Computed values

We ran r2SCAN on CuCr4TiSe8 [F-43m, #216] and found that its DOS(EF) is 0.40 per eV per atom.
When W2AlGe3 [P4mm, #99] is calculated with r2SCAN, the DOS(EF) is 0.33 per eV per atom.
When La6RhAl2 [P-62m, #189] is calculated with r2SCAN, the DOS(EF) is 1.19 per eV per atom.
When Hf4AlGe7 [I-4m2] is calculated with r2SCAN, the DOS(EF) is 0.20 per eV per atom.
When Ni7ZnP2 [I4/mmm, #139] is calculated with r2SCAN, the DOS(EF) is 0.50 per eV per atom.
When Sc2HfCo3 [P4/mmm, #123] is calculated with r2SCAN, the DOS(EF) is 0.35 per eV per atom.
When YSn2 [Cmcm] is calculated with r2SCAN, the DOS(EF) is 0.39 per eV per atom.
When Ho2Ni2Al [Immm, #71] is calculated with r2SCAN, the DOS(EF) is 0.55 per eV per atom.
We ran r2SCAN on Sc5Se6 [C2/m, #12] and found that its DOS(EF) is 0.48 per eV per atom.
When Ba3PtAs [P2_1/c, #14] is calculated with r2SCAN+rVV10, the DOS(EF) is 0.43 per eV per atom.
When Ti3Zn2Ga2 [Cmmm] is calculated with r2SCAN, the DOS(EF) is 0.51 per eV per atom.
We ran r2SCAN on PtSn [Pnma] and found that its DOS(EF) is 0.22 per eV per atom.
When Pd5Cu2Te [I4/mmm, #139] is calculated with r2SCAN, the DOS(EF) is 0.34 per eV per atom.
When Sc8CuTe3 [Pm, #6] is calculated with r2SCAN, the DOS(EF) is 0.84 per eV per atom.
We ran r2SCAN+rVV10 on Ag3SnTe2 [C2/m, #12] and found that its DOS(EF) is 0.066 per eV per atom.
When Sc3Ir2 [P-3m1, #164] is calculated with r2SCAN, the DOS(EF) is 0.68 per eV per atom.
We ran r2SCAN on Fe10Al6B [P-31m] and found that its DOS(EF) is 0.54 per eV per atom.
When La5Zn2Ga5 [C2/m, #12] is calculated with r2SCAN, the DOS(EF) is 0.57 per eV per atom.
When YbAl2 [Fd-3m] is calculated with r2SCAN, the DOS(EF) is 0.82 per eV per atom.
When LiRh2Si2 [P4/mbm, #127] is calculated with r2SCAN, the DOS(EF) is 0.21 per eV per atom.
We ran r2SCAN+rVV10 on Cu3ReCl2F6 [C2/m, #12] and found that its DOS(EF) is 0.32 per eV per atom.
We ran r2SCAN on Mn7AuN2 [P4/mmm, #123] and found that its DOS(EF) is 0.28 per eV per atom.
We ran r2SCAN on Co5Ni7 [Cmmm, #65] and found that its DOS(EF) is 0.80 per eV per atom.
When Ba2PtSn3 [Pmm2, #25] is calculated with r2SCAN, the DOS(EF) is 0.45 per eV per atom.